Simulation summary

At the HSE06 level, a Li substitutional on Ag (Li(Ag)) in Ag2Au10Ca (#2) (1 in 4) (remark: doubtful) shows a density of states N(E) averaged over approximately E_F ± 0.4 eV of 0.220 states/eV per atom.